DFT results

With PBE+D3(BJ), we obtain for the (0001) surface of Bi2O3 in R-3c (4.6 Å film) (remark: doubtful: it includes the strain energy of another functional's geometry) an E_surf of 0.65 J m-2.

With rev-vdW-DF2, we obtain for the W_S^× defect in 2H-tungsten disulphide in P63/mmc, No. 194 (supercell size: 24 atoms) a net magnetic moment of the simulation cell (spin only) of 1.998 μ_B and a maximum spin magnetic moment on a single atom of 1.290 μ_B.

With PBE, we obtain for a (11-20)-oriented surface of intermetallic PdNi in R-3m, No. 166 (5.4 Å thick layer) a magnetic moment of 0.59 μB per atom.

Calculations on a two-dimensional structure of gallium monosulfide with PBEsol yield an EA of 3.84 eV.

Calculations on Sb substituting for Sn in 2H-SnS2 in P-3m1 (1 in 9) with optB88-vdW (remark: doubtful) yield a net magnetic moment of the simulation cell (spin only) of 0.480 μ_B and a maximum spin magnetic moment on a single atom of 0.071 μ_B.

With HSE06, we obtain for In3GaSbP3 in Amm2 (remark: doubtful: it includes the strain energy of another functional's geometry) a ΔE_mix vs. Amm2 In3GaSb4 and Amm2 In3GaP4 of 15.65 meV atom⁻¹.

With PBE, we obtain for ZrTi3N4 in C2/m a unit cell dimension a of 10.17 Å, a b lattice parameter of 3.071 Å, a c of 5.340 Å, a crystal density of 5.881 g cm⁻³, an average nearest-neighbour interatomic distance of 2.116 Å and a ∠(a, c) of the conventional cell of 99.96 deg.

Calculations on the (100) surface of SnSiO4 in P-421m (9.1 Å film) with PBE yield an EA of 5.55 eV.

With PBEsol, we obtain for intermetallic Fe2Ni in I4/mmm, No. 139 a V/N of 10.9 Å³/atom.

Calculations on the (110) surface of MgIn in P4/mmm (6.9 Å film) with PW91 yield a calculated band gap of 0.00 eV.

Calculations on the (11-20) surface of SnGeSeTe in R3m (19.1 Å film) with r²SCAN+rVV10 yield an ionization potential (IP) of 4.79 eV.

With r2SCAN, we obtain for LaY2AlO6 in Cmc21 an Y–neighbour distance averaged over the 7 closest atoms of 2.380 Å.